{"formula": "Zr5Sb3Se", "sg": "P63/mcm", "case": "neutral Se interstitial, 36-atom cell", "xc": "r2SCAN+SOC", "average DOS within approximately ±0.4 eV of the Fermi level [states/eV per atom]": 0.534}